Simulation summary

1. CoPt₃ (space group P6̄m2, No. 187): r²SCAN interband ε2 (0.5 eV) 80, interband ε2 (0.75 eV) 64, interband ε2 (1 eV) 43, interband ε2 (1.25 eV) 37, interband ε2 (1.5 eV) 34, interband ε2 (2 eV) 21
2. Sm2MgGe2 (space group P4/mbm): r²SCAN interband ε2 (0.5 eV) 15, interband ε2 (0.75 eV) 19, interband ε2 (1 eV) 15, interband ε2 (1.25 eV) 14, interband ε2 (1.5 eV) 17, interband ε2 (2 eV) 18
3. ZnPdRh₂O₆ (space group Cmmm, No. 65): r²SCAN interband ε2 (0.5 eV) 22, interband ε2 (0.75 eV) 15, interband ε2 (1 eV) 7.1, interband ε2 (1.25 eV) 4.6, interband ε2 (1.5 eV) 3.2, interband ε2 (2 eV) 2.8
4. Ti₃C₂Bi (space group P6₃/mmc, No. 194): r²SCAN interband ε2 (0.5 eV) 56, interband ε2 (0.75 eV) 37, interband ε2 (1 eV) 35, interband ε2 (1.25 eV) 30, interband ε2 (1.5 eV) 19, interband ε2 (2 eV) 13
5. V₄PtGa (space group Cmc2₁, No. 36): r²SCAN interband ε2 (0.5 eV) 99, interband ε2 (0.75 eV) 67, interband ε2 (1 eV) 59, interband ε2 (1.25 eV) 42, interband ε2 (1.5 eV) 34, interband ε2 (2 eV) 31
6. Au₂TiAl (space group P4/mmm, No. 123): r²SCAN interband ε2 (0.5 eV) 29, interband ε2 (0.75 eV) 29, interband ε2 (1 eV) 20, interband ε2 (1.25 eV) 18, interband ε2 (1.5 eV) 18, interband ε2 (2 eV) 19
7. La3Ag2Zn3 (space group Cmcm): r²SCAN interband ε2 (3 eV) 6.8, interband ε2 (5 eV) 5.0
8. Sr₂Ag₃GaSn₄ (space group P4̄m2, No. 115): r²SCAN interband ε2 (0.5 eV) 38, interband ε2 (0.75 eV) 26, interband ε2 (1 eV) 19, interband ε2 (1.25 eV) 14, interband ε2 (1.5 eV) 19, interband ε2 (2 eV) 20
9. SrNiAgGe (space group P4/nmm, No. 129): r²SCAN interband ε2 (3 eV) 5.4, interband ε2 (5 eV) 4.7
10. Rh3Zn2Ge (space group Cmmm): r²SCAN interband ε2 (0.5 eV) 23, interband ε2 (0.75 eV) 18, interband ε2 (1 eV) 18, interband ε2 (1.25 eV) 21, interband ε2 (1.5 eV) 21, interband ε2 (2 eV) 18
11. CaPt₂Al₂ (space group I4/mmm, No. 139): r²SCAN interband ε2 (3 eV) 5.0, interband ε2 (5 eV) 4.4
12. YMgGa (space group P-62m): r²SCAN interband ε2 (0.5 eV) 23, interband ε2 (0.75 eV) 33, interband ε2 (1 eV) 44, interband ε2 (1.25 eV) 40, interband ε2 (1.5 eV) 34, interband ε2 (2 eV) 27
13. BaInSi (space group Imma, No. 74): r²SCAN interband ε2 (3 eV) 13, interband ε2 (5 eV) 6.7
14. PtO (space group P42/mmc): r²SCAN interband ε2 (3 eV) 12, interband ε2 (5 eV) 4.2
15. ScHfRuAl (space group P4mm, No. 99): r²SCAN interband ε2 (0.5 eV) 25, interband ε2 (0.75 eV) 27, interband ε2 (1 eV) 24, interband ε2 (1.25 eV) 27, interband ε2 (1.5 eV) 28, interband ε2 (2 eV) 29
16. Hf₂Pd₂Au (space group Cmcm, No. 63): r²SCAN interband ε2 (3 eV) 11, interband ε2 (5 eV) 12
17. Ba2Pd6SiAs (space group R-3m): r²SCAN interband ε2 (3 eV) 10, interband ε2 (5 eV) 5.0
18. ScRuRhSi (space group F-43m): r²SCAN interband ε2 (3 eV) 12, interband ε2 (5 eV) 20
19. La₂Pt₄AlSi₃ (space group P4̄m2, No. 115): r²SCAN interband ε2 (3 eV) 9.3, interband ε2 (5 eV) 9.0
20. NaPbTi₂O₆ (space group C2/c, No. 15): r²SCAN interband ε2 (3 eV) 1.3, interband ε2 (5 eV) 4.0
21. VFeNiGa (space group I4̄m2, No. 119): r²SCAN interband ε2 (3 eV) 17, interband ε2 (5 eV) 7.6
22. NbPdZn (space group Cmcm): r²SCAN interband ε2 (0.5 eV) 70, interband ε2 (0.75 eV) 51, interband ε2 (1 eV) 49, interband ε2 (1.25 eV) 39, interband ε2 (1.5 eV) 34, interband ε2 (2 eV) 20
23. Mg₄Pt₅Ga (space group P4/mmm, No. 123): r²SCAN interband ε2 (0.5 eV) 99, interband ε2 (0.75 eV) 37, interband ε2 (1 eV) 21, interband ε2 (1.25 eV) 19, interband ε2 (1.5 eV) 19, interband ε2 (2 eV) 15
24. SrCaSi4 (space group P-3m1): r²SCAN interband ε2 (3 eV) 14, interband ε2 (5 eV) 9.2